DFT results

At the r²SCAN+rVV10 level, Ir(001) deposited on rock salt-structured VN(110) shows a W_sep of 4.11 J/m², a Wad (capped at 2γ_metal) of 4.11 J/m², an equilibrium wetting angle θeq of 81.0 ° and an interface distance d_int of 1.89 Å.
According to r²SCAN+rVV10, W(110) deposited on olivine-structured BeAl2O4(100) (remark: this method failed a lab check: a work of adhesion's change between two substrates) has a W_sep of 1.87 J/m², a Wad (capped at 2γ_metal) of 1.87 J/m² and an equilibrium wetting angle θeq of 121 °.
According to r²SCAN+rVV10, the PdCoO2(0001) [R-3m]/AlN(11-20) [P63mc] interface (remark: this method failed a lab check: work of separation) has a W_sep of 3.55 J/m².
According to r²SCAN+rVV10, the NdSe(100) [Fm-3m]/LaSe(100) [Fm-3m] interface has a W_sep of 1.56 J/m², a minimum interfacial distance of 2.98 Å and a Φ(NdSe) − Φ(LaSe) of 0.226 eV.
According to r²SCAN+rVV10, the MgF2(101) [P42/mnm]/Bi2O2Se(112) [I4/mmm] interface, lattice match 2 has a W_sep of 0.286 J/m², a minimum interfacial distance of 2.72 Å and an interface dipole of 0.238 eV.
At the r²SCAN+rVV10 level, P42/mnm MgSb2O6(100) on P42/mnm ZnF2(100) shows a W_sep of 2.30 J/m², a minimum interfacial distance of 1.92 Å and an interface dipole of 0.344 eV.
According to r²SCAN+rVV10, the Ta5N6(10-12) [P63/mcm]/CaSb2O6(10-11) [P-31m] interface (remark: this method failed a lab check: work of separation) has a W_sep of 3.04 J/m².
At the r²SCAN+rVV10 level, Pnma GeSe(100) on R-3m Bi4Te3(10-14) shows a W_sep of 0.358 J/m², a minimum interfacial distance of 3.10 Å and an interface dipole of 0.110 eV.
At the r²SCAN+rVV10 level, the Hf2Ge(112) [I4/mcm]/LaCd(111) [Pm-3m] interface shows a W_sep of 2.89 J/m², a minimum interfacial distance of 2.75 Å and a Φ(Hf2Ge) − Φ(LaCd) of 1.32 eV.
At the r²SCAN+rVV10 level, the NaF(100) [Fm-3m]/NdOCl(001) [P4/nmm] interface shows a W_sep of 0.193 J/m², a minimum interfacial distance of 2.96 Å and an interface dipole of -0.0260 eV.
According to r²SCAN+rVV10, the IrO2(100) [P42/mnm]/MgWO4(010) [P2/c] interface (remark: this method failed a lab check: work of separation) has a W_sep of 0.967 J/m².
According to r²SCAN+rVV10, the ZrO2(001) [P42/nmc]/SnO2(100) [P42/mnm] interface has a W_sep of 1.95 J/m², a minimum interfacial distance of 2.00 Å and an interface dipole of -0.648 eV.